Computed values

MoWOsTe4 [P-1]; hybrid DFT (HSE06); mean W–neighbor distance (9 nearest neighbors): 2.732 Å